First-principles data

HSE06 gives Zn2SnTe4 in I-4 a formation energy from the elements of -0.42 eV/atom.

LDA gives La2O2Te (lanthanum oxytelluride) in P-3m1, No. 164 (remark: doubtful: it includes the strain energy of another functional's geometry) a formation energy from the elements of -3.12 eV/atom.

r2SCAN gives Rh3NiAl4 in P4/mmm, No. 123 a formation energy from the elements of -1.03 eV/atom.

SCAN gives Mo6As5P in P-62m, No. 189 a formation energy from the elements of -0.32 eV/atom.

LDA gives NaSrAlH6 in F-43m (remark: doubtful: it includes the strain energy of another functional's geometry) a formation energy from the elements of -0.42 eV/atom.

PBEsol gives Fe2Ni2Ga in R-3m, No. 166 a formation energy from the elements of -0.14 eV/atom.

BEEF-vdW predicts that MgSnBi2 in I-42d (remark: doubtful: it includes the strain energy of another functional's geometry) has a formation energy from the elements of 0.01 eV/atom.

r2SCAN predicts that Co2CuSi2 in P4/mbm, No. 127 has a formation energy from the elements of -0.30 eV/atom.

mBEEF predicts that TiNbC in Cm, No. 8 has a formation energy from the elements of -0.61 eV/atom.

r2SCAN+D4 gives RbK4CuO2Se in P4/mmm, No. 123 a formation energy from the elements of -1.23 eV/atom.

PET-OMAD-S (machine-learned potential) predicts that Sc3B4 in Immm has a formation energy from the elements of -0.69 eV/atom.

MACE-MPA-0 (machine-learned potential) gives CaSn2Bi in P4/mmm a formation energy from the elements of -0.39 eV/atom.

vdW-DF-cx gives MgScIrNi in F-43m a formation energy from the elements of -0.56 eV/atom.

r2SCAN+rVV10 predicts that NbRu3Co2 in P-6m2, No. 187 has a formation energy from the elements of 0.22 eV/atom.

SCAN gives Ti3Pd in Pm-3n, No. 223 (remark: doubtful: it includes the strain energy of another functional's geometry) a formation energy from the elements of -0.45 eV/atom.

PBEsol predicts that Pt5InGe in P4/mmm, No. 123 has a formation energy from the elements of -0.40 eV/atom.